First-principles data

[r2SCAN+rVV10] Ti(NMe2)4 adsorbed on fluorinated monoclinic ZrO2(-111), with 18.0 F per nm², non-dissociative adsorption, θ = 0.75 nm⁻² (remark: the surface is metastable, as it has a lower form; a bond of the surface opens): d_min(N_ads-Zr_surf) = 2.29 Å, largest change in titanium-nitrogen bond length on adsorption = 0.339 Å, largest change in carbon-nitrogen bond length on adsorption = 0.053 Å, largest change in carbon-hydrogen bond length on adsorption = -0.015 Å
[r2SCAN+rVV10] normal C-C bond near the interface between SiO₂ and the polar faces of 4H-SiC (model 4), 1.1 Å into the 4H-SiC from interface 1, the Si face, (0001), of 4H-SiC against SiO2, total charge 0, reaction: C-C + H2 → C-H + H-C (remark: one path at one site in one model; not checked against measurements): E_TS − E_IS = 3.55 eV, activation energy of the reverse reaction = 3.33 eV, reaction energy ΔE_r (E_FS − E_IS) = 0.22 eV
[HISS] Ga DB backed by three N atoms near the GaN(0001)/Al₂SiO₅ interface, d = 0.8 Å into GaN, interface 1: Ga-polar GaN(0001)/Al₂SiO₅ (remark: one site in one model; the same calculation in HSE06 failed its lab check on Si and SiC): E(+1/0) − E_V, with E_V of GaN = 3.40 eV
[r2SCAN+rVV10] Si(110) with adsorbed H covering the rest of the surface, band of the rock of SiH3 bonded to Ge (2 modes per cell) at the reacting site after the step SiH4(g) → SiH3* + H* (at two bonded surface atoms (bare Ge and bare Ge)), in-plane cell area of 1.3 nm² (remark: the product may have lower forms): lowest harmonic frequency in the band = 515 1/cm, position of the band's highest-lying mode in the harmonic approximation = 523 1/cm
[optB88-vdW//rev-vdW-DF2] gas-to-solid reaction forming one WSi₂(s) from W(CH₃)₆(g) and 4 SiH₃Cl(g), with 2 SiCl₂(g), 6 H₂(g) and 6 CH₃(g) as by-products (remark: this method missed its lab check, putting depositions too far uphill): electronic contribution to the reaction energy = 9.18 eV, reaction free energy at 200 °C with each gas at 1 bar = 2.47 eV, reaction free energy at 300 °C with each gas at 1 bar = 1.25 eV, reaction free energy at 400 °C with each gas at 1 bar = 0.04 eV
[HSE06 ΔSCF on r2SCAN+rVV10 geometries] α-cristobalite SiO2(101) with 4.9 single silanols per nm², surface O atom (bonded to Si, and to Zr of the adsorbate; 0.1 Å above the adsorbate-free surface's top heavy atom) beside reacted ZrCp(NMe2)3 (turned into C11H24N3Zr (with H from the slab, on O)), coverage 0.61 per nm² (remark: its lab check passed, but had no case like this; other products may be lower): O 1s binding energy (referenced to the vacuum level of the adsorbate-free surface, calibrated to one measured line) = 536.09 eV, O 1s CLS relative to the substrate component = -1.86 eV
[r2SCAN+rVV10] TiO₂ glass, one H2O molecule, at rest in the lowest-energy site of one cell, centered 2.39 Å from the nearest atom of the pristine glass, shortest contact H–O 1.56 Å (remark: a learned potential made the glass; for the intact gas, which may also react with the glass): 7th highest harmonic eigenfrequency of the guest with the glass immobilised = 360 1/cm, 8th highest harmonic eigenfrequency of the guest with the glass immobilised = 300 1/cm, 9th highest harmonic eigenfrequency of the guest with the glass immobilised = 230 1/cm
[optB88-vdW//rev-vdW-DF2] elementary step CF₃C(O)CC(CF₃)O* + * → CF₂C(O)CC(CF₃)O* + F* on Rh(211) (remark: the same calculation in rev-vdW-DF2 missed its lab check): barrier height from the adsorbed reactant to the transition state = 0.75 eV
[HSE] wurtzite-phase ZnO in which selenium occupies 2.08% of the anion positions, fully relaxed Zn₄₈O₄₇Se supercell, single-domain (remark: not checked against measurements): elastic tensor component C11 = 208 GPa, elastic tensor component C12 = 118 GPa, elastic tensor component C13 = 102 GPa, elastic tensor component C33 = 215 GPa, elastic tensor component C44 = 42 GPa
[r²SCAN] InGaZnO₄ in the amorphous phase, 15 O atoms (those within 4 Å of the defect) at an O vacancy holding two H (charge 0; as two H on metals; the missing O was bonded to 2 In, 1 Ga and 1 Zn; nearest metals In at 2.1 Å, Zn at 2.2 Å, Ga at 2.3 Å, In at 2.6 Å and Zn at 3.0 Å) (remark: not checked against measurements; a learned potential made the glass): average initial-state O 1s BE shift vs. the same atoms in the defect-free cell = 0.00 eV
[rev-vdW-DF2] the reaction CH3N(C)CH2CH2NC* → CH3N(C)CH2CHNC* + H* on Al/Co-terminated CoAl(110) (remark: not checked against measurements): energy change of the surface reaction, each species adsorbed on its own = 0.01 eV
[B3LYP-D4/C-PCM] first intermediate in the aqueous cleavage of the Si-C bond of Si(OH)F2-CH3 (a cluster model of a low-k organosilicate) by HF2⁻, 3 further explicit waters, etchant at 1 mol/L, associative path; at this point: adduct: Si(central)–C(leaving) bond length = 1.863 Å
[GGA-PBEsol] Ta₂O₅ (amorphous, surface OH: 4.7 nm⁻²), band of the Ta-O stretch of OH bonded to Ta (the higher in wavenumber of 2 such; 3 modes per cell), in-plane cell area of 1.3 nm² (remark: such values missed their lab check in r2SCAN+rVV10; one small patch, and a learned potential made the glass): ω_harm (intensity-weighted mean) = 706 1/cm
[ωB97M-V//ωB97X-D3(BJ)] gaseous YH2(NH2), name: amidodihydridoyttrium: energy change on relaxation and rearrangement of the cation after vertical ionization = -2.46 eV, ΔE for anion relaxation from the neutral equilibrium structure = -0.22 eV
[r2SCAN-D4/SMD//B3LYP-D4] breaking of the Si-N bond by F⁻(aq) in silicon nitride modeled as the cluster Si(NH₂)₂F-NH₂, with 3 extra explicit water molecules and 1 M etchant, via an associative route (remark: this method missed its lab check): Gibbs free energy of association of the separated reactants into the reactant complex at 25 °C = 29.0 kJ/mol, ΔG_TS1 relative to the sum of the isolated reactants (Si–O bond making, T = 25 °C) = 60.4 kJ/mol, ΔG(INT1, adduct) at 25 °C relative to separated reactants = 45.4 kJ/mol, TS2 free energy vs. free reactants (2 H transfers, 25 °C) = 53.8 kJ/mol, free energy of intermediate 2 (an adduct) with respect to the isolated reactants at 25 °C = -16.8 kJ/mol, Gibbs free energy change for forming the third intermediate (adduct) from the isolated reactants at 25 °C = -13.0 kJ/mol
[r2SCAN ΔSCF on r2SCAN+rVV10 geometries] fluorinated m-HfO₂(1̄11) at a coverage of 18.3 F atoms nm⁻², C atom (bonded to 2 H, C and S) of intact adsorbed EtSH, areal coverage of 0.76 per square nanometer (remark: not checked against measurements; the surface is metastable, as it has a lower form; a bond of the surface opens): core-level C 1s binding-energy shift (relative to C bonded to 2 H, C and S in gaseous EtSH) = -0.01 eV, initial-state part of the C 1s shift (relative to C bonded to 2 H, C and S in gaseous EtSH) = 1.18 eV, final-state (screening) part of the C 1s shift (relative to C bonded to 2 H, C and S in gaseous EtSH) = -1.19 eV
[RPBE ΔSCF on r2SCAN+rVV10 geometries] pristine RuAl(110), C atom (bonded to 3 H and O) of intact adsorbed MeOH, areal coverage of 1.00 per square nanometer (remark: not checked against measurements): core-level C 1s binding-energy shift (relative to C bonded to 3 H and O in gaseous MeOH, after adding the adsorbate-free surface's work function) = -1.34 eV
[r2SCAN-D4/SMD//B3LYP-D4] aqueous cleavage of the Ti-N bond of Ti(NH2)3-NHTi(NH2)3 (a cluster model of a nitrogen-rich nitride of Ti) by HCl, 1 M pre-complexed etchant, +3 explicit H2O, direct reaction, no adduct formed (remark: this method missed its lab check; includes the metal's uptake of water; the metal may hold too few waters; forms with a further bridge, which can be much lower, were left out): Gibbs free energy of association of the separated reactants into the reactant complex at 25 °C = -280.5 kJ/mol, transition-state free energy relative to infinitely separated reactants at 25 °C (Ti–Cl bond forms as Ti–N bond breaks) = -228.2 kJ/mol, ΔG_PC relative to isolated reactants (T = 25 °C) = -271.3 kJ/mol
[rev-vdW-DF2] SiH₂CH₃(ads) → SiHCH₃(ads) + H(ads) on Si-terminated RhSi(011) (MnP type, axes b < a < c) (remark: not checked against measurements): energy change of the surface reaction, each species adsorbed on its own = -0.10 eV
[r2SCAN+rVV10] O on an outer site of N in free-standing monolayer WSi2N4 (remark: such values missed their lab check): (-/+) level relative to the valence band maximum = 1.70 eV, (-/+) level's depth below the conduction band minimum = 0.54 eV, (+1/-1) charge transition level relative to the vacuum level = -3.52 eV
[PBEsol + defect scattering theory] ruthenium (Ru) (P6₃/mmc), B interstitial defect: direction-averaged residual resistivity per atomic percent in the dilute limit = 2.65 μΩ cm per at.%
[TASK] regular O atom (as a self-trapping site) near the interface of amorphous HfO2 on amorphous In3GaZn2O8, 2-coordinated site (all Hf) in amorphous HfO₂, 6.2 Å away from interface 2 (remark: one site in one model; one charge is only metastable; the glass itself may hold the carrier; the same calculation in HSE06 missed its lab check): +2/+1 CTL referenced to the VBM of amorphous In₃GaZn₂O₈ = -0.03 eV, +2/0 CTL referenced to the VBM of amorphous In₃GaZn₂O₈ = -0.08 eV, +1/0 CTL referenced to the VBM of amorphous In₃GaZn₂O₈ = -0.13 eV
[r2SCAN+rVV10] amorphous SiCN:H dielectric whose H atomic fraction is 39% (represented by Si₃₆N₂₂C₂₈H₅₄), one CH4 molecule, at the bottleneck of one simulation cell, centered 2.11 Å from the nearest atom of the unperturbed glass, shortest guest–host contact H···H 1.95 Å (remark: the glass is a bond-switching model): hopping distance for the barrier crossing = 2.6 Å, maximum net host-atom displacement Δr_max for the jump = 1.2 Å, diffusion barrier of that individual hop from its less stable site, with coarser settings = 0.01 eV, ΔE‡ for that one hop from the deeper to the shallower site (coarser settings) = 0.45 eV
[HSE06 (partly with r2SCAN force constants) + T-matrix and Boltzmann transport] wurtzite AlN (P63mc), V on Al's site, charge +2, no free-carrier scattering, 1e20 defects/cm³, averaged over directions (remark: the same calculation in r2SCAN missed its lab check on dopants that give free carriers; the defect's scattering is probably a little low): drop in κ_lat at room temperature = 38 %, additional thermal resistivity at room temperature = 1.8 m K/kW
[r²SCAN] an interstitial O2 molecule in amorphous In-Ga-Zn oxide (In:Ga:Zn = 2:3:1), at a site beside a void where it rests at charge 0 as a triplet O2 molecule, with O bonded to no metal, and O bonded to no metal (remark: a learned potential made the glass; not checked against measurements, and a related check on crystals missed; one site in one model): effective U parameter (correlation energy) = -0.11 eV
[HSE] rhombohedral LaAlO3 (R-3c), vacancy of La next to interstitial H, in its lowest form at each charge (remark: rough, as the host's stress is far from linear; it may have changed its form; not checked against measurements): E_form(ε = +1%) − E_form(ε = 0), uniaxial σ ∥ [100], q = -2, E_F = E_V, lowest-energy orientation = -73 meV
[transition-state theory on ωB97M-V//r2SCAN+rVV10] amorphous Al₂O₃ with 7.2 OH per 100 Å² of surface, reaction O-H* + MoO2Cl2 → O-MoO2Cl* + HCl at a full inhibitor layer of (diethylamino)trimethylsilane (bound by SiMe3(NEt2) + H* → SiC3H9* + C4H11N; 2.7 per nm²), less one molecule per cell,, 10 Pa gas pressure, 1.11 nm² cell (remark: not checked against measurements; one patch of a glass that a learned potential made; the slab has a lower form; with estimated vibrations): log10(r_net / s⁻¹) per site at 250 °C, competing reactions neglected = -0.9, log10(r_net / s⁻¹) per site at 400 °C, competing reactions neglected = -0.8, log10(r_net / s⁻¹) per site at 550 °C, competing reactions neglected = -0.8
[PBEsol on rescaled r2SCAN geometries (VASP)] carbon (C) (Fd3̄m), Sn substituting for C at an intrinsic stacking fault (ISF) on (111), net charge 0, measured from its energy on the bulk site (remark: not checked against measurements): E_seg (hexagonal stacking, 0.3 Å from the fault midplane) = -0.823 eV, E_seg (hexagonal stacking, 1.8 Å from the fault midplane) = -0.362 eV
[transition-state theory with Eckart tunneling on r2SCAN-D4//ωB97X-D3(BJ)] gas-phase formation of RuHF₄ and SiHCl₂F from RuF₅ and SiH₂Cl₂ via ligand exchange (remark: not checked against measurements; overstated, as the saddle lies below the reactants): common logarithm of the high-pressure limiting rate coefficient in cm³ molecule⁻¹ s⁻¹ at 100 °C = -9.6, common logarithm of the high-pressure limiting rate coefficient in cm³ molecule⁻¹ s⁻¹ at 200 °C = -9.7, common logarithm of the high-pressure limiting rate coefficient in cm³ molecule⁻¹ s⁻¹ at 300 °C = -10.2, common logarithm of the high-pressure limiting rate coefficient in cm³ molecule⁻¹ s⁻¹ at 400 °C = -10.9
[optB88-vdW//rev-vdW-DF2] Cl transfer to the surface (SiH₂Cl₂* → SiH₂Cl* + Cl*) on the Si-terminated C54-TiSi₂(111) slab with a preadsorbed Si adlayer of 8.8 atoms nm⁻², in-plane cell area 1.36 nm² (remark: the same calculation in rev-vdW-DF2 missed its lab check on clean surfaces' barriers; it binds differently on the clean surface; the clean surface's value is doubtful): ΔE_TS relative to the clean surface (gas-phase reference for both) = 0.69 eV
[PBEsol on r2SCAN+rVV10 geometries] 8-formula-unit CaTiO₃ perovskite supercell with 1 Mg substituted for Ca, stress-free, space group Pm, pseudocubic axes a ≤ b ≤ c (remark: not checked against measurements): avg. Ca Born effective charge (BEC, aa component) = 2.42 e, average Ca Born charge Z* parallel to b = 2.42 e, ⟨Z*_cc⟩ of Ca = 2.46 e, avg. Mg Born effective charge (BEC, aa component) = 2.42 e, average Mg Born charge Z* parallel to b = 2.25 e, ⟨Z*_cc⟩ of Mg = 2.11 e
[harmonic transition-state theory on rev-vdW-DF2] the reaction MoO(acac)2(OH)* → MoO2(acac)2* + H* on Mo(110), acac: acetylacetonate (remark: this method missed its lab check on barriers; the program warned about an electronic state; a lower minimum than the products' lies just after the saddle): log10 of the backward rate constant in site⁻¹ s⁻¹ at 300 °C and unit coverages = 0.3